| compound | system | functional | remark | result |
|---|---|---|---|---|
| HCOOH* → HCO* + OH* on CH₂CHCHCH₂/Ru(0001) (CH₂CHCHCH₂ precoverage = 2.0 nm⁻²) | 1.02 nm² surface supercell | r2SCAN+rVV10//rev-vdW-DF2 | the same calculation in rev-vdW-DF2 missed its lab check on clean surfaces' barriers; any barrier to entering the layer is left out | transition-state energy referenced to the vapour-phase reactant -0.69 eV |
| cleavage of Si₂H₆* to 2 SiH₃* on Si-terminated tetragonal MoSi₂(112) at 5.6 nm⁻² I precoverage | 1.24 nm² surface supercell | RPBE//rev-vdW-DF2 | the barrier may be far too high, as the path may not begin at the reactant's lowest pose; the surface itself rearranges; the layer rearranges into a higher form than its reference, and a lower one may exist; the search may have missed a lower arrangement of the layer | transition-state energy referenced to the vapour-phase reactant 3.16 eV; ΔΔE_TS (covered − clean, each vs. gas phase) 2.22 eV |
| the reaction CH3CH2I* → C2H5* + I* on Rh(111) precovered with 6.0 Cl per nm² | 1.01 nm² cell | rev-vdW-DF2 | this method missed its lab check on clean surfaces' barriers; any barrier to entering the layer is left out | transition-state energy referenced to the vapour-phase reactant -0.15 eV |
| reaction Ir(cod)(Cp)* → Ir(cyclo[CCH2CH2CHCHCH2CH2CH])(Cp)* + H* on Ir(211) precovered with 7.7 CO per nm² | 1.82 nm² cell, cod: 1,5-cyclooctadiene | rev-vdW-DF2 | this method missed its lab check on clean surfaces' barriers; any barrier to entering the layer is left out | transition-state energy referenced to the vapour-phase reactant -0.96 eV |
| elementary step SiH₂I₂* → SiH₂I* + I* on CoSi(100) (Co/Si termination, CH₂CHCH₂ precoverage 3.4 nm⁻²) | 1.17 nm² surface supercell | RPBE//rev-vdW-DF2 | the barrier may be too high, as the path starts above the reactants' lowest state; the layer rearranges into a higher form than its reference, and a lower one may exist | transition-state energy referenced to the vapour-phase reactant 1.33 eV; ΔΔE_TS (covered − clean, each vs. gas phase) 2.42 eV |
| elementary step MoO₂I₂* → MoOI₂* + O* on Si-covered Mo(321) with 5.4 preadsorbed Si atoms per nm² | 1.11 nm² surface supercell | optB88-vdW//rev-vdW-DF2 | the same calculation in rev-vdW-DF2 missed its lab check on clean surfaces' barriers | transition-state energy referenced to the vapour-phase reactant -4.10 eV; ΔΔE_TS (covered − clean, each vs. gas phase) 2.64 eV |
| SiI₃N(C(CH₃)(NCH₃))(CH₃)* → SiI₂N(C(CH₃)(NCH₃))(CH₃)* + I* on the Co/Si-terminated CoSi₂(110) surface | - | r2SCAN+rVV10//rev-vdW-DF2 | the same calculation in rev-vdW-DF2 missed its lab check; the saddle has no imaginary mode on a rigid slab; DFT didn't follow the whole path | transition-state energy referenced to the vapour-phase reactant -1.22 eV |
| SiCl₃OC(CH₃)(CHC(CH₃)(O))* → acac* + SiCl₃* step on NiSi(010) (Ni/Si termination, axes b < a < c) | acac: acetylacetonate | RPBE//rev-vdW-DF2 | the path may rise further; may include a sideways shift of the top layer, which this method favours; only an estimate, as no saddle converged | transition-state energy referenced to the vapour-phase reactant 0.18 eV |
| reaction Cu(hfac)2* → Cu(CF3C(O)CC(CF3)O)(hfac)* + H* on Al-terminated θ-CuAl2(001) precovered with 10.9 H per nm² | 1.83 nm² cell, hfac: hexafluoroacetylacetonate | optB88-vdW//rev-vdW-DF2 | the same calculation in rev-vdW-DF2 missed its lab check on clean surfaces' barriers; the barrier may be too high, as the path starts above the reactants' lowest state; the surface itself rearranges; the layer rearranges into a higher form than its reference, and a lower one may exist; a lower path, on which other bonds change too, may exist; further bonds break past the saddle | transition-state energy referenced to the vapour-phase reactant -1.68 eV; ΔΔE_TS (covered − clean, each vs. gas phase) 2.78 eV |
| the reaction MoO2Br2* → MoO2Br* + Br* on Si-terminated Mo3Si(110) precovered with 11.8 O per nm² | 1.35 nm² cell | optB88-vdW//rev-vdW-DF2 | the same calculation in rev-vdW-DF2 missed its lab check on clean surfaces' barriers; the layer has a lower arrangement that the search missed; the saddle has no imaginary mode on a rigid slab; the surface itself rearranges; the layer rearranges into a higher form than its reference, and a lower one may exist; any barrier to entering the layer is left out | transition-state energy referenced to the vapour-phase reactant -2.01 eV |
| the reaction SiH2Cl2* → SiHCl2* + H* on Si-terminated IrSi(011) (axes b < a < c) precovered with 19.1 Ir per nm² | 1.57 nm² cell | r2SCAN+rVV10//rev-vdW-DF2 | the same calculation in rev-vdW-DF2 missed its lab check on clean surfaces' barriers; the saddle is mainly another motion than the bond's breaking | transition-state energy referenced to the vapour-phase reactant -0.82 eV |